MACE-MPA-0+D3(BJ) (machine-learned potential) gives AgHg$_2$InS$_4$ (Pmn2$_1$) a ΔH$_f$ of -0.34 eV per atom.

mBEEF predicts that Rb$_3$NiH$_6$ (Fm$\bar{3}$m) has a ΔH$_f$ of -0.14 eV per atom.

GGA-PBEsol predicts that Mg$_2$Cd$_2$S$_3$Se (Cmm2) has a ΔH$_f$ of -0.98 eV per atom.

SCAN+rVV10 predicts that CGe$_2$Si$_5$ (Pmm2) has a ΔH$_f$ of 0.22 eV per atom.